Simulation summary

Within r²SCAN, trigonal NaAgSiF₆ (P321) is found to have a net spin moment of 0.00 Bohr magnetons per atom. Within r²SCAN, trigonal LiTl₃Lu₂Cd₃Zn₃Mn₂S₁₃ (P3m1) is found to have an E_f of -1.14 eV atom⁻¹. Within r²SCAN+rVV10, monoclinic NbCo₃P₂ (Pm) is found to have an E_f of -0.71 eV atom⁻¹. ScIn5O4 (P-3) was studied in r²SCAN, where its E_f equals -1.67 eV atom⁻¹.